Calculated properties

crystal; symmetry; method; remark; ΔH_f [eV per atom]
Cr3Sn; Pm-3n, cubic; WC; doubtful: it includes the strain energy of another functional's geometry; 0.3
Pd6Pt; C2/m; HSE06; -; 0.0
BiBr2I; C2/m, monoclinic; r2SCAN; doubtful: it includes the strain energy of another functional's geometry; -0.9
CoPt3Al2; P4mm; MACE-MPA-0 (machine-learned potential); -; -0.7
Ag3Al5; Pmmm; MACE-MPA-0 (machine-learned potential); -; 0.0
TaNbCo3Cu; R3m; MACE-MPA-0 (machine-learned potential); -; -0.1
Au3Cu3Ga2; Pmmm, orthorhombic; PET-OMat-S (machine-learned potential); -; -0.1
C26H12F6N2S4; P-1, triclinic; PET-MAD-S 1.6+D3(BJ) (machine-learned potential); doubtful: the cell isn't fully relaxed; -0.3